Computed values

According to r2SCAN meta-GGA, an H on metal at interstitial H (charge -1) in amorphous form of InGaZnO₄ (remark: such values missed their lab check, which had only other elements; a learned potential made the glass; some sites aren't minima in HSE06; some sites include a lasting rearrangement of the glass; most sites probably have a lower form) has an avg. absolute ²H QCC (C_Q, 63 sites) of 0.062 MHz, a ²H C_Q magnitude (min. of 63 sites) of 0.024 MHz, an upper end of the range of ²H C_Q magnitudes at 63 sites of 0.105 MHz, a 1σ scatter of absolute ²H C_Q values over 63 sites of 0.017 MHz, a size of the quadrupole coupling C_Q of ²H (mean over the 4 sites where it's bonded to 1 Ga) of 0.073 MHz and a size of the quadrupole coupling C_Q of ²H (mean over the 15 sites where it's bonded to 1 Ga and 1 Zn) of 0.065 MHz.

At the r2SCAN on r2SCAN+rVV10 geometries level, a free-standing (001) film of 6 cation layers cut from polar orthorhombic (Pca21) HfO2 (polar axis c, 1×2 cell, with 2 × (OH⁻ added on the positive face and H⁺ added on the negative face), doped with 1 N for O and 1 F for O per 52 Å² cell, dopants in the outermost cation layer at the polarization's negative face) (remark: not checked against measurements) shows a solution energy (taking up HF and NH3 and giving off H2O) of 0.137 eV per N.